Within MACE-MPA-0 (machine-learned potential), a neutral vacant chlorine site (Va_Cl) (next to 2 Br, 4 Cl, 4 Cs and 4 Rb) in orthorhombic Cs₂Rb₂Cl₃Br (#25) (under +0.8% of biaxial strain in the (100) plane ({110} on the underlying tetragonal axes), 32-atom cell, from the pure elements) is found to have an energy of formation of 3.39 eV.
A neutral zinc-on-magnesium antisite defect (Zn_Mg) (site 2 of 2) in rhombohedral ordered Mg₀.₄Zn₀.₆O (#160) (30-atom cell, from the pure elements) was studied in WC (remark: doubtful: it includes the strain energy of another functional's geometry), where its energy of formation equals 2.23 eV.
Within PBE, a neutral vacant sodium site (Va_Na) in O3-NaRhO₂ (28-atom cell, from the pure elements) (remark: doubtful: it includes the strain energy of another functional's geometry) is found to have an energy of formation of 2.05 eV.
Within PET-OMat-S (machine-learned potential), a neutral vacant aluminum site (Va_Al) in trigonal ordered In₀.₅Al₀.₅Sb (#156) (36-atom cell, from the pure elements) is found to have an energy of formation of 2.13 eV.
Within PET-OMat-S (machine-learned potential), a neutral vacant silicon site (Va_Si) (next to 1 Ge and 3 Si) in monoclinic ordered Ge₀.₄Si₀.₆ (#8) (30-atom cell, Si-rich) is found to have an energy of formation of 2.55 eV.
Within MACE-MPA-0 (machine-learned potential), neutral interstitial oxygen (Oᵢ) in trigonal ordered In₀.₂₅Al₀.₇₅N (#156) (32-atom cell, from the pure elements) is found to have an energy of formation of 0.60 eV.
A neutral vacant nitrogen site (Va_N) (next to 2 Al and 2 B) in monoclinic GaAl₂B₃N₆ (#8) (36-atom cell, from the pure elements) was studied in PET-OMat-S+D3(BJ) (machine-learned potential), where its energy of formation equals 3.53 eV.
Within SevenNet-0 (machine-learned potential), a neutral vacant tellurium site (Va_Te) in rock-salt PbTe (#225) (32-atom cell, Te-rich) is found to have an energy of formation of 1.28 eV.